DFT results

compound & system & functional & remark & result \\
\hline
OH-terminated α-cristobalite SiO2(101) bearing 4.9 single Si–OH groups per square nanometer & C atom (in C5H12CuNO; bonded to 3 H and N; 1.3 Å above the adsorbate-free surface's top heavy atom) of the adsorbed product of the step O-H* + Cu(dmap)2 → O-Cu(dmap)* + Hdmap (dmap = 1-dimethylamino-2-propoxo), 0.61 nm⁻² coverage & r2SCAN ΔSCF on r2SCAN+rVV10 geometries & its lab check passed, but had no case like this; the product may have lower forms & C 1s binding energy (referenced to the vacuum level of the adsorbate-free surface, calibrated to one measured line) 291.73 eV \\
bare β-Ga2O3(010) & C atom (in CH3; bonded to 3 H, and to Ga of the surface) of reacted AlMe2Cl (split into CH3AlCl (on Ga and O) and CH3 (on Ga)), coverage 0.73 per nm² & r2SCAN ΔSCF on r2SCAN+rVV10 geometries & its lab check passed, but had no case like this; the surface is metastable, as it has a lower form; other products may be lower & C 1s binding energy (referenced to the vacuum level of the adsorbate-free surface, calibrated to one measured line) 289.12 eV \\
Si(100)-(2×1), with one Br on each dimer atom & C atom (in CH3; bonded to 3 H, and to Si of the surface) of reacted GaMe3 (split into C2H6BrGa (with Br from the slab, with no bond to the surface) and CH3 (on Si)), coverage 0.85 per nm² & PBEsol ΔSCF on r2SCAN+rVV10 geometries & its lab check passed, but had no case like this; other products may be lower & C 1s binding energy (referenced to the vacuum level of the adsorbate-free surface, calibrated to one measured line) 288.93 eV \\
Ru(0001) with 1 ML of H in fcc sites & C atom (bonded to 3 H and N; one of 6 alike) of intact adsorbed Al(NMe2)3, 0.99 nm⁻² coverage & RPBE ΔSCF on r2SCAN+rVV10 geometries & its lab check passed, but had no case like this; a bond of the surface opens & binding energy of the C 1s photoemission line (zero at the Fermi level, calibrated using one measured line) 284.95 eV \\
clean TiN(100) surface & C atom (bonded to 2 H, and to N and Ti of the surface) of intact adsorbed CH2, 0.86 nm⁻² coverage & RPBE ΔSCF on r2SCAN+rVV10 geometries & its lab check passed, but had no case like this & binding energy of the C 1s photoemission line (zero at the Fermi level, calibrated using one measured line) 284.74 eV \\
α-Al2O3 (0001) (hydroxylated, bridging OH: 15.3 nm⁻²) & C atom (in a molecule with no bond to the surface; bonded to H, C and 2 Co) of intact adsorbed dicobalt hexacarbonyl tert-butylacetylene, 0.73 nm⁻² coverage & HSE06 ΔSCF on r2SCAN+rVV10 geometries & its lab check passed, but had no case like this & C 1s binding energy (referenced to the vacuum level of the adsorbate-free surface, calibrated to one measured line) 288.94 eV \\
pristine Pt(111) & C atom (bonded to H, 2 C and Hf; one of 5 alike) of intact adsorbed HfCp(NMe2)3, 0.94 nm⁻² coverage & RPBE ΔSCF on r2SCAN+rVV10 geometries & its lab check passed, but had no case like this; the hole is probably overscreened in this small cell; a charge-transfer final state, so the main line may lie higher & binding energy of the C 1s photoemission line (zero at the Fermi level, calibrated using one measured line) 285.08 eV \\
β-Si3N4(0001) (6.0 NH2/nm², 6.0 NH/nm²) & C atom (in C2H7NSi; bonded to 3 H and N; one of 2 alike) of the adsorbed product of the step N-SiH(NMe2)2* + H → N-SiH(NMe2)* + HNMe2 (earlier: SiH(NMe2)3 binds at N-H and loses NMe2 as HNMe2), 0.67 nm⁻² coverage & PBEsol ΔSCF on r2SCAN+rVV10 geometries & its lab check passed, but had no case like this; the product may have lower forms & C 1s binding energy (referenced to the vacuum level of the adsorbate-free surface, calibrated to one measured line) 290.02 eV \\
pristine Co(0001) & C atom (bonded to 3 H and C) of intact adsorbed BuSH, 1.19 nm⁻² coverage & RPBE ΔSCF on r2SCAN+rVV10 geometries & its lab check passed, but had no case like this; at best metastable, as a reacted form is lower; the hole is probably overscreened in this small cell & binding energy of the C 1s photoemission line (zero at the Fermi level, calibrated using one measured line) 284.97 eV \\
fluorinated (001)-oriented m-HfO2 slab with 7.6 bridge-bonded F atoms per nm² & C atom (in C5HF6O2; bonded to H and 2 C) of reacted hexafluoroacetylacetone (enol) (split into C5HF6O2 (on Hf) and H (on O)), 0.95 nm⁻² coverage & r2SCAN ΔSCF on r2SCAN+rVV10 geometries & its lab check passed, but had no case like this; one of several forms of this termination; the surface is metastable, as it has a lower form; other products may be lower & C 1s binding energy (referenced to the vacuum level of the adsorbate-free surface, calibrated to one measured line) 290.69 eV \\
bare, unpassivated (101) surface of the anatase polymorph of TiO2 & C atom (bonded to H, C and S; one of 2 alike) of intact adsorbed thiophene, 0.86 nm⁻² coverage & PBEsol ΔSCF on r2SCAN+rVV10 geometries & its lab check passed, but had no case like this & C 1s binding energy (referenced to the vacuum level of the adsorbate-free surface, calibrated to one measured line) 290.26 eV \\
pristine Cu(111) & C atom (bonded to 2 H and 2 C; one of 2 alike) of intact adsorbed (1,3-cyclohexadiene)(methylcyclopentadienyl)iridium, 0.67 nm⁻² coverage & r2SCAN ΔSCF on r2SCAN+rVV10 geometries & its lab check passed, but had no case like this; partly dissociated, with a bond stretched by over 18%; a charge-transfer final state, so the main line may lie higher & binding energy of the C 1s photoemission line (zero at the Fermi level, calibrated using one measured line) 285.08 eV \\